Calculated properties

| formula | space group | system | theory | remark | result |
|---|---|---|---|---|---|
| appearance of O⁺ from gaseous TaO(OH)3 under electron impact (co-products: Ta(OH)3 + 2 e⁻) | - | - | r2SCAN-D4//ωB97X-D3(BJ) | not checked against measurements | thermochemical threshold energy at 0 K 22.06 eV |
| bcc Mo Σ3(111)[1-10] STGB (interstitial N at the boundary) | - | 1 N atom per 0.17 nm² of GB, loaded normal to the GB at 0 K, lateral dimensions fixed, 30-site bicrystal, minimum width 4.5 Å, GB spacing 14 Å, strain relative to the clean bicrystal length, tension positive | r²SCAN | a rearranged structure's, as it has already given way in part | normal stress (at 15% strain) 29.2 GPa; normal stress (at 18% strain) 32.5 GPa; normal stress (at 18.75% strain) 33.2 GPa |
| an adlayer of N(CH3)2 on Al-terminated Al3Ti(110) | - | 1.4 nm² cell | RPBE//rev-vdW-DF2 | not checked against measurements; lies above a mixture of thinner and denser layers in rev-vdW-DF2 | mean formation energy per adsorbate (5.0 per nm², against CH4(g), NH3(g) and H2(g)) 2.49 eV |
| gas-phase reaction W(OtBu)5 → W(OH)(OtBu)4 + Me2C=CH2 | - | - | transition-state theory on r2SCAN-D4//ωB97M-V | not checked against measurements; the functionals disagree widely; the program warned about an electronic state | log10 of the high-pressure rate constant in s⁻¹ (200 °C) 1.0; log10 of the high-pressure rate constant in s⁻¹ (300 °C) 3.2; log10 of the high-pressure rate constant in s⁻¹ (400 °C) 4.8 |
| gas-phase dissociative ionization e⁻ + GeMe4 → GeMe3⁺ + CH3 + 2 e⁻ | - | - | CCSD(T)//ωB97X-D3(BJ) | not checked against measurements | thermochemical threshold energy at 0 K 9.81 eV |
| hydrogen interstitial defect in a-In-Zn-O, In/Zn = 1/2 | - | realization no. 5 of the 156-atom cell, electron chemical potential at the CBM, atomic reference ½H2 | HSE06 (relaxed in HSE06) | a learned potential made the glass; not checked against measurements; the trap may ionise in a larger cell; includes a lasting rearrangement of the glass | formation energy at the most stable site (charge -1, as a hydroxyl beside two trapped electrons) 0.29 eV |
| beta-silicon nitride | - | carbon-on-nitrogen substitution paired with a carbon-on-nitrogen substitution, charge -1, spin 1/2, on the N site with 3 Si at a mean 1.73 Å and the N site with 3 Si at a mean 1.73 Å, about C3h symmetry, nucleus: N with 3 Si at 1.74 Å, 3.0 Å from the atom with the most spin, mean of 2 alike | DD-PBE0 on HSE06 geometries | this charge is never the stable one | isotropic ¹⁴N hyperfine coupling a 3.38 MHz; axial ¹⁴N hyperfine coupling b (A∥ = a + 2b) 1.39 MHz; quadrupole coupling eQVzz/h of ¹⁴N -2.30 MHz; net spin on the atom (in its Voronoi cell) 0.027 electrons |
| clean Rh(111) | - | C atom (bonded to H and 2 C, and to Rh of the surface) of intact adsorbed hexafluoroacetylacetone (enol), adsorbate coverage of 1.01 per nm² | RPBE ΔSCF on r2SCAN+rVV10 geometries | its lab check passed, but had no case like this | core-level C 1s binding energy (from the Fermi level, calibrated to one measured line) 284.37 eV |
| otherwise H-covered Ge(001)-2×1 under −1.5% in-plane strain | - | reaction Cl* + H* → HCl(g) (recombinative desorption) at the two atoms of one dimer (Ge-Cl and Ge-H), lateral cell area of 2.48 nm² | transition-state theory on rev-vdW-DF2//r2SCAN+rVV10 | r2SCAN+rVV10 missed its lab check on barriers; the products lie above the transition state | log10 of the rate constant of crossing the barrier in s⁻¹ (300 °C) 0.5; log10 of the rate constant of crossing the barrier in s⁻¹ (400 °C) 2.4; log10 of the rate constant of crossing the barrier in s⁻¹ (500 °C) 3.8 |
| amorphous SiO2 with 4.1 OH per nm² | - | bis(cyclopentadienyl)dihydridomolybdenum adsorbed on a full inhibitor layer of bis(dimethylamino)dimethylsilane (bound by SiMe2(NMe2)2 + H* → SiC4H12N* + C2H7N; 2.1 per nm²), less one molecule per cell,, 1.45 nm² cell, gas at 10 Pa | transition-state theory on rev-vdW-DF2//r2SCAN+rVV10 | not checked against measurements; one patch of a glass that a learned potential made; the reference layer relaxed to a lower form; the slab has a lower form; with estimated vibrations | log10 of the equilibrium fractional coverage by the intact molecule, ignoring reactions (250 °C) -7.4 |
| reaction Ti(N(CH3)2)* → Ti* + N(CH3)2* on Si-terminated TiSi(210) (axes b < c < a) | - | - | harmonic transition-state theory on RPBE//rev-vdW-DF2 | - | log10 of the forward rate constant in s⁻¹ (200 °C) 2.2; log10 of the forward rate constant in s⁻¹ (300 °C) 4.1; log10 of the forward rate constant in s⁻¹ (400 °C) 5.5; log10 of the backward rate constant in s⁻¹ (300 °C, per site at unit coverages) 12.9 |
| amorphous InGaZnO4 of low density (5.53 g/cm³) | - | H atom (neighbours In at 1.91 Å (which has 5 O), In at 2.00 Å (4 O), In at 2.32 Å (4 O); nearest O at 2.38 and 2.46 Å) at an O vacancy holding two H (charge +2; as one H on metal and a hydroxyl; the missing O was bonded to 4 In; nearest metals In at 2.3 Å, In at 2.3 Å, In at 2.3 Å, In at 2.6 Å and Ga at 3.6 Å) | HSE06 on r2SCAN geometries | such values missed their lab check, which had only other elements; a learned potential made the glass | quadrupole coupling C_Q of ²H 0.031 MHz; field-gradient asymmetry η 0.54 |
| gaseous ZrCl2(OiPr) | - | name: dichloro(isopropoxo)zirconium | binary-encounter-Bethe (BEB) theory on Hartree-Fock orbitals with an ωB97M-V threshold | not checked against measurements; Hartree-Fock's electronic state may differ from DFT's | total electron-impact ionization cross section at 8 eV 0.108 Å²; total electron-impact ionization cross section at 10 eV 0.403 Å²; total electron-impact ionization cross section at 12 eV 0.656 Å²; total electron-impact ionization cross section at 15 eV 2.41 Å²; total electron-impact ionization cross section at 20 eV 6.77 Å²; total electron-impact ionization cross section at 30 eV 12.9 Å² |
| SiF2N(CH3)2_ads → SiFN(CH3)2_ads + F_ads on silicon-terminated Mo3Si(110) | - | - | harmonic transition-state theory on optB88-vdW//rev-vdW-DF2 | the same calculation in rev-vdW-DF2 missed its lab check on barriers | log10 of the forward rate constant in s⁻¹ (200 °C) 4.4; log10 of the forward rate constant in s⁻¹ (300 °C) 5.9; log10 of the forward rate constant in s⁻¹ (400 °C) 6.9; log10 of the backward rate constant in s⁻¹ (300 °C, per site at unit coverages) 9.6 |
| gaseous indium trichloride (InCl3) | - | In atom (bonded to 3 Cl), molecule in vacuo | HSE06 ΔSCF on r2SCAN+rVV10 geometries | its lab check passed, but lacked some of these elements | core-level In 3d5/2 binding-energy shift (relative to In bonded to 3 C in gaseous InMe3) 2.84 eV |
| gaseous Ir(Me-amd)(C2H4)2 | - | Me-amd: N,N'-dimethylacetamidinato | PBE0-D3(BJ) | - | dipole moment 3.35 D; HOMO energy -5.46 eV; theoretical HOMO-LUMO gap 4.57 eV; zero-point energy 631.6 kJ/mol; standard entropy at 298 K 510 J/(mol K); harmonic wavenumber of the strongest infrared band 2996 cm-1 |
| dissociation of adsorbed Ti(NH2)I2 into adsorbed Ti(NH2)I and I on the N/Ti-terminated TiN(100) surface | - | - | harmonic transition-state theory on r2SCAN+rVV10//rev-vdW-DF2 | the same calculation in rev-vdW-DF2 missed its lab check on barriers | log10 of the forward rate constant in s⁻¹ (200 °C) 6.8; log10 of the forward rate constant in s⁻¹ (300 °C) 7.8; log10 of the forward rate constant in s⁻¹ (400 °C) 8.5; log10 of the backward rate constant in s⁻¹ (300 °C, per site at unit coverages) 12.0 |
| bare W(110) | - | F atom (bonded to 2 W of the surface) of the adsorbed product of the step WF6 → WF5* + F*, coverage 0.88 per nm² | PBEsol ΔSCF on r2SCAN+rVV10 geometries | not checked against measurements; the product may have lower forms | core-level F 1s binding-energy shift (relative to F bonded to W in gaseous WF6, after adding the adsorbate-free surface's work function) -3.97 eV |
| Si(100)-(2×1), with one NH2 and one H on each dimer, and every NH2 on the same side of the row | - | band of the Si-N stretch of NH2 bonded to Si (mixed with the motion of the slab's own bonds; one mode per cell) at the reacting site before the step N-H* + SiMe3(NMe2) → N-SiMe3* + HNMe2, 1.2 nm² cell | rev-vdW-DF2 | - | mean length of the stretching bonds 1.758 Å |
| aqueous [Ce(HSO4)(H2O)7]²⁺ | - | square antiprismatic, doublet, ligand bound by 1 sulfuryl O, protonated at sulfuryl O; ligand, in any protonation state: sulfate | B3LYP-D4/C-PCM with no outer waters | - | bond length from Ce to the ligand's sulfuryl O 2.530 Å; shortest bond length from Ce to water 2.533 Å; longest bond length from Ce to water 2.658 Å |
| gaseous Rh(dmae) | - | name: (2-dimethylaminoethoxo)rhodium | r2SCAN-D4//ωB97X-D3(BJ) | not checked against measurements; a ground state's spin is unsure | vertical ionization energy 6.17 eV; adiabatic ionization energy 6.01 eV; adiabatic electron affinity 0.61 eV; anion vertical detachment energy 0.72 eV |
| H:Si0.5Ge0.5(100)-(2×1) with both atoms of every dimer singly H-terminated | - | F atom (bonded to Si of the surface) of reacted NF3 (split into F2N (on Ge) and F (on Si)), adsorbate coverage of 0.82 per nm² | r2SCAN ΔSCF on r2SCAN+rVV10 geometries | not checked against measurements; one random arrangement of the alloy; other products may be lower | core-level F 1s binding-energy shift (relative to F bonded to N in gaseous NF3) -4.49 eV; initial-state part of the F 1s shift (relative to F bonded to N in gaseous NF3) -2.37 eV; final-state (screening) part of the F 1s shift (relative to F bonded to N in gaseous NF3) -2.12 eV |
| gaseous IrBr | - | - | ωB97M(2)//PBE0-D3(BJ) | spin-orbit coupling is treated only roughly | energy of the broken-symmetry singlet relative to the triplet 32.4 kJ/mol |
| HF2⁻-mediated Si–N bond scission in the SiCN model cluster Si(NH2)3-N(CH3)SiH3 in water | - | 3 added explicit waters, c(etchant) = 1 mol/L, along the associative path | B3LYP-D4/C-PCM | this method missed its lab check; probably overstates the barrier, as another protonated group would leave first; ωB97M-V's Si-N barriers are far below those from measured etch rates | Gibbs energy rise at 25 °C (between the two points that set ωB97M-V's barrier) 56.9 kJ/mol |
| peroxide center from intrinsic hole trapping (q = +2) in amorphous indium-gallium-zinc oxide with a metal atom ratio of 1:3:6 | - | on atoms within a few Å of an O site at the top of the valence band, originally bonded to Zn at 1.95 Å, Zn at 1.96 Å, Zn at 2.04 Å, Zn at 2.06 Å, Fermi level at the conduction band minimum, against the perfect film | HISS | a learned potential made the glass; not checked against measurements, and a related check on crystals missed; one site in one model | formation energy (charge +2) 5.32 eV |
| gas-phase ion-pair formation e⁻ + SnMe(OMe) → SnMe⁺ + OCH3⁻ + e⁻ | - | - | CCSD(T)//ωB97X-D3(BJ) | not checked against measurements | thermochemical threshold energy at 0 K 8.69 eV |
| ion-pair production in the gas phase (e + ScOCl → ScCl⁺ + O⁻ + e) | - | - | B2GP-PLYP-D3(BJ)//ωB97X-D3(BJ) | not checked against measurements | thermochemical threshold energy at 0 K 12.30 eV |
| one excess Ga atom in organosilicate low-k dielectric (SiCOH) with 1/4 of bridges as CH2 | - | charge state +1, averaged over cells | r2SCAN+rVV10 on r2SCAN geometries | not checked against measurements; the glass is a bond-switching model | barrier to migrate 10 Å from its lowest site 0.70 eV |
| corundum-type gallium oxide | - | carbon-on-gallium substitution, relaxed off-site C configuration, +1 charge state | r²SCAN | - | on-site force constant of C (softest direction) 22.8 eV/Å²; on-site force constant of C (intermediate direction) 64.6 eV/Å²; on-site force constant of C (stiffest direction) 64.6 eV/Å² |
| RuSi | Pm-3m | randomly placed Si atoms on Ru sites, 2.8 per 100 lattice sites, or 6% of the Ru sites, atoms at rest, averaged over directions | PBEsol + Kubo-Greenwood | not checked against measurements; the extrapolation to zero broadening is over 20% unsure | residual resistivity 23.6 μΩ cm; residual resistivity per defect concentration 8.3 μΩ cm per % of sites |
| gaseous TiCl3(OSiMe3) | - | - | PBE0-D3(BJ) | - | Ti-Cl distance (centre to ligand) 2.190 Å; Ti-O distance (centre to ligand) 1.724 Å; intrinsic atomic orbital charge on the central Ti 1.28 e; Bader charge on the central Ti 2.15 e |
| reaction Ru(Me-amd)2(CO)* → Ru(Me-amd)2* + CO* on Al-terminated RuAl(100) | - | Me-amd: N,N'-dimethylacetamidinate | r2SCAN+rVV10//rev-vdW-DF2 | this method puts whole depositions too far uphill | reaction energy (each species adsorbed separately) 1.71 eV |